First-principles data

SiCl<sub>2</sub>F<sub>2</sub>(a) → SiCl<sub>2</sub>F(a) + F(a) on CoSi<sub>2</sub>(110)-Co/Si; rev-vdW-DF2 (remark: DFT didn't follow the whole path); Si-F distance in the transition state (breaking bond) 1.78 Å; magnitude of the transition state's imaginary frequency (rigid slab) 57 cm-1; net Bader charge on the adsorbate in the transition state -0.67 e; zero-point correction to the forward barrier -0.05 eV
F elimination from adsorbed SiFCH3 to adsorbed SiCH3 on Si-terminated ZrSi2(021) (lattice axes c < a < b); rev-vdW-DF2 (remark: the barrier may be too low, as DFT didn't follow the whole path); Si-F distance in the transition state (breaking bond) 2.20 Å; magnitude of the transition state's imaginary frequency (rigid slab) 125 cm-1; net Bader charge on the adsorbate in the transition state -0.52 e; zero-point correction to the forward barrier -0.03 eV